Computed values

When Ni4In5Sn3 intermetallic (P-43m) is calculated with LDA (remark: doubtful), the energy of mixing from NiSn2 and NiIn2 in the Fm-3m structure is -21.24 meV/atom.